InGaZnO4 with an amorphous structure, O atom (bonded to 3 In and 1 Ga; 3.34 Å from the defect) at an O vacancy holding two H (charge +2; as one H on metal and a hydroxyl; the missing O was bonded to 3 In; nearest metals In at 2.0 Å, In at 2.1 Å, In at 2.3 Å, Zn at 3.1 Å and In at 3.2 Å)
functional: LAK on r2SCAN geometries
remark: such values missed their lab check; a learned potential made the glass
oxygen-17 quadrupolar coupling C_Q: 2.53 MHz